Simulation summary

At the CCSD(T)//PBE0-D3(BJ) level, the gas-phase reaction AlMe2(vinyl) → AlHMe2 + C2H2 (remark: not checked against measurements) shows a Δ‡H at 298 K (one step) of 194.5 kJ/mol.

At the PBEsol (partly with r²SCAN force constants) + T-matrix and Boltzmann transport level, a substitutional Nb impurity at the Ga site in GaN ([defect] = 1×10²⁰ cm⁻³, q = +2, ignoring scattering from mobile carriers) (remark: the same calculation in r2SCAN missed its lab check on dopants that give free carriers; from a small supercell, whose images affect the defect strongly) shows an average phonon-defect relaxation rate 1/τ at 1 THz, mass mismatch only of 0.0056 ns⁻¹, an average phonon-defect relaxation rate 1/τ at 1.5 THz, mass mismatch only of 0.031 ns⁻¹, an average phonon-defect relaxation rate 1/τ at 2 THz, mass mismatch only of 0.11 ns⁻¹, an average phonon-defect relaxation rate 1/τ at 3 THz, mass mismatch only of 0.86 ns⁻¹, an average phonon-defect relaxation rate 1/τ at 4 THz, mass mismatch only of 7.2 ns⁻¹ and an average phonon-defect relaxation rate 1/τ at 6 THz, mass mismatch only of 8.4 ns⁻¹.

At the HSE06 on r²SCAN+rVV10 geometries level, perovskite-phase BaTiO3 with 1 magnesium and 2 tantalum co-substituted for titanium in every 8 formula units (most stable ordering identified (Cm), optimized at zero stress) (remark: not checked against measurements) shows a calculated electronic band gap of 3.69 eV.

At the r²SCAN+rVV10 level, a free-standing (011) film of 8 cation layers cut from polar orthorhombic (Pca21) Hf0.5Zr0.5O2 (polar axis c, Hf and Zr in alternate planes, with 2 H2O taken up on each face and 1 × (H⁺ taken off on the positive face and H⁺ added on the negative face) per 37 Å² cell) (remark: not checked against measurements) shows an effective coordination number in cation layer 1, counted from the positively polarized surface of 5.6, an effective coordination number in cation layer 2, counted from the positively polarized surface of 6.9, an effective coordination number in cation layer 3, counted from the positively polarized surface of 6.8, an effective coordination number in cation layer 4, counted from the positively polarized surface of 6.8, an effective coordination number in cation layer 5, counted from the positively polarized surface of 6.8 and an effective coordination number in cation layer 6, counted from the positively polarized surface of 6.7.

According to ωB97M-V/SMD//B3LYP-D4, HF2⁻ attack in water that cleaves the Ge–O bond of Ge(OH)2F-OSiH3 (a molecular model of SiGe oxide) (3 extra explicit H2O, [etchant] = 1 M, associative pathway) (remark: this method missed its lab check; in ωB97M-V/SMD it lies below a neighboring minimum, so is no barrier from that side) has a Gibbs free energy of TS3 (H transfer) relative to the separated reactants at 25 °C of -7.9 kJ/mol.

According to PBEsol + non-self-consistent spin-orbit coupling on rescaled r²SCAN geometries, a free-standing (110) nanofilm (thickness 2.9 nm) of Mo in No. 229 (13 monolayers, 300 K, transport along [1-1-1]) (remark: not checked against measurements) has a conductance per unit width in the ballistic limit of 48.7 G₀/nm, a ballistic conductance per unit area of 1.31 ×10¹⁵ S/m², a (G_bal/A)/(G_bal/A)_bulk of 1.03 and a conductivity relative to bulk at the same constant relaxation time of 0.892.

At the r²SCAN-D4//ωB97X-D3(BJ) level, the dissociation of SiHClI2 into SiHClI and I in the gas phase (remark: not checked against measurements) shows a BDE at 0 K of 2.93 eV.

At the r²SCAN+SOC + Boltzmann transport with a constant mean free path level, hexagonal ZrRuAs (r2SCAN-relaxed structure) (remark: the same calculation in r2SCAN missed its lab check; so anisotropic that a polycrystal's value can lie far from the mean) shows a Hall carrier density at 295 K from the absolute value of the average Hall coefficient of 0.945 ×10²² cm⁻³ and a Hall mobility at 295 K divided by the mean free path in nm of 3.98 cm²/Vs.

At the DFT (r2SCAN) level, an O atom (bonded to 2 In and 2 Zn; to 3 In and 1 Zn without the defect; 2.37 Å from the defect) at an O vacancy holding one H (charge +1; as H on metal; the missing O was bonded to 1 In and 3 Zn; nearest metals Zn at 1.9 Å, Zn at 2.0 Å, Zn at 2.1 Å, Zn at 2.7 Å and In at 3.0 Å) in amorphous In-Zn oxide (In:Zn = 1:1) (remark: not checked against measurements; a learned potential made the glass; includes a lasting rearrangement of the glass; without the cell's charged background, about 0.2 eV higher per unit of positive charge; with the core hole its sign may differ) shows an initial-state O 1s core-level shift (CLS) from the mean O binding energy in the defect-free film of -0.41 eV and a defect-induced initial-state shift in the O 1s binding energy of the same atom of -0.11 eV.

At the r²SCAN on r²SCAN+rVV10 geometries level, the reaction Si-O + H2O → Si-OH + H-O of one molecule with one Si-O bond in amorphous La2Si2O7 (at one 1.59 Å bond picked as typical, with the attacked Si bonded to 4 O, and the leaving O to 1 Si and 2 La at angles of 95° and 119° to the bond) (remark: not checked against measurements; a learned potential made the glass; other bonds change too; the search is unsure in glasses with a metal) shows a pre-reactive complex energy relative to the separated reactants (free molecule and empty glass) of 0.38 eV.

According to r²SCAN+rVV10, the reaction Si3H8(g) → SiH(SiH3)2* + H* (dissociative adsorption) at neighbouring atoms of two dimers in one row (bare Si and bare Si) on clean Si(001)-2×1 (2.36 nm² cell) has a ΔZPE‡ (transition state minus adsorbed state) of -0.06 eV, a ΔE_ZPE of the TS with respect to the separated reactants of -0.04 eV and a zero-point vibrational energy (ZPVE) correction to the adsorption energy of the reactant before it reacts of 0.02 eV.

According to hybrid DFT (HSE06), the complex formed by a substitutional P impurity at the Si site and a H interstitial defect in Si2N2O in No. 36 (charge -1, spin 1/2, about C1 symmetry, nucleus: H with 1 N at 1.03 Å, part of the defect, 2.75 Å from the atom with the most spin) (remark: this charge is never the stable one) has an isotropic hyperfine constant a of the ¹H nucleus of -0.22 MHz, an axial component b of the ¹H hyperfine tensor (with A∥ = a + 2b) of 2.43 MHz and a Voronoi atomic spin population ρ of 0.002 electrons.

According to LC-ωPBE-D3(BJ)/SMD//B3LYP-D4, the aqueous-phase reaction between H2O and GeH(OH)2(GeH3) forming GeH4 and GeH(OH)3 (undissociated species, c = 1 mol/L, pure H2O as implicit solvent only) (remark: checked against only a few measurements) has a ΔG at 25 °C of -18.1 kJ/mol.

At the ωB97M-V/SMD//B3LYP-D4 level, the first transition state in the aqueous cleavage of the Si-O bond of Si(OH)-O at a bridgehead of the cage Si(OSiH2O)3SiH (a cluster model of SiO2) by H3PO4 (3 further explicit waters, etchant at 1 mol/L, associative path; at this point: Si-O forms) shows a Si–O(leaving group) Wiberg bond index of 0.63, an intrinsic atomic orbital partial charge on the central silicon atom of 1.89 e, an IAO charge on the leaving O of -1.02 e and a bond order (Wiberg) of the nascent Si–O bond of 0.22.

At the r²SCAN+rVV10 on r²SCAN geometries level, the recoil ejection of GeH2 from the surface of hydrogen-terminated Si0.5Ge0.5 (100)-(2×1) with singly capped dimer atoms, modified by adding 3.3 × 10¹⁴ cm⁻² of HCl (outward momentum normal to the surface imparted to the entire GeH2 moiety, attached via 2 Ge–Ge bonds with its Ge lying 3.37 Å beneath the topmost atom, 1.22 nm² simulation cell, 0 K) (remark: not checked against measurements) shows an energy to remove a neutral GeH2 fragment to infinity without any relaxation of 4.48 eV.

According to transition-state theory on optB88-vdW//r²SCAN+rVV10, the reaction aniline → NHPh* + H* (by N-H scission, opening one of the surface's Si-N bonds) on β-Si3N4(0001) (surface coverage per nm²: 6.0 Cl, 6.0 NH) (lateral cell area 1.50 nm², under 10 Pa of gas) (remark: r2SCAN+rVV10 missed its lab check on sticking probabilities; a higher saddle may lie on the way; the product can fall back, so it assumes a further step that takes 1 s; with estimated vibrations) has a log10(net TOF / s⁻¹) at 150 °C, without competing reactions of -28.9, a log10(net TOF / s⁻¹) at 250 °C, without competing reactions of -23.9, a log10(net TOF / s⁻¹) at 350 °C, without competing reactions of -22.0 and a log10(net TOF / s⁻¹) at 450 °C, without competing reactions of -21.0.